Calculations on monoclinic C3 Cr2 Mo2 [C2/m] (-0.75% uniaxial strain along [010]) with SevenNet-l3i5 (machine-learned potential) yield an E_strain of 0.277 meV/atom and a uniaxial stress (+ tensile, − compressive) of -1.150 GPa. Calculations on Co8P8Te5Se3 [P1] (-1% biaxial strain in the (001) plane) with PET-OMAD-S (machine-learned potential) yield an E_strain of 3.272 meV/atom and an average in-plane stress (tensile positive) of -3.400 GPa. Calculations on YAuOS [Cmme] (+2% biaxial strain in the (001) plane, other dimensions held) with PET-OMat-S+D3(BJ) (machine-learned potential) yield an E_strain of 9.484 meV/atom and an average in-plane stress (tensile positive) of 4.205 GPa. Calculations on hexagonal Co6 Ge6 Ti1 [P6/mmm] (-2.25% uniaxial strain along [0001], other dimensions held) with PET-OMat-S (machine-learned potential) yield an E_strain of 8.737 meV/atom and a uniaxial stress (+ tensile, − compressive) of -9.763 GPa. With rigid-ion Morse (force field), we obtain for trigonal O1 Zn1 [P3m1] (+1.2% uniaxial strain along [11-20]) an E_strain of 0.526 meV/atom and a uniaxial stress (+ tensile, − compressive) of 1.195 GPa. With GGA-PBEsol, we obtain for trigonal Al1 As6 B1 Ga4 [P3m1] (+2% biaxial strain in the (11-20) plane, other dimensions held) an E_strain of 9.411 meV/atom and an average in-plane stress (tensile positive) of 3.411 GPa. Calculations on orthorhombic Ag2 Mg1 Se4 Te1 [Imma] (+1% biaxial strain in the (010) plane) with r²SCAN yield an E_strain of 1.132 meV/atom and an average in-plane stress (tensile positive) of 0.805 GPa. Calculations on rhombohedral Si4 Zr5 [R-3m] (+2.25% biaxial strain in the (0001) plane, other dimensions held) with GGA-PBEsol (remark: doubtful) yield an E_strain of 14.85 meV/atom. With MACE-MPA-0 (machine-learned potential), we obtain for AgCu2 [Cmcm] (+1.5% shear strain between [100] and [010]) an E_strain of 0.465 meV/atom and a shearing stress (τ) of 0.704 GPa. Calculations on orthorhombic B4 Mn3 [Immm] (-2.4% biaxial strain in the (100) plane, other dimensions held) with GGA-PBEsol (remark: doubtful) yield an E_strain of 21.67 meV/atom. Calculations on triclinic Ag5 Al4 [P-1] (+0.75% uniaxial strain along [001]) with SevenNet-0 (machine-learned potential) yield an E_strain of 0.139 meV/atom and a uniaxial stress (+ tensile, − compressive) of 0.358 GPa. Calculations on Ge2As2Te5 [P-3m1] (+1.5% uniaxial strain along [0001], other dimensions held) with r2SCAN+rVV10 yield an E_strain of 0.687 meV/atom and a uniaxial stress (+ tensile, − compressive) of 0.539 GPa.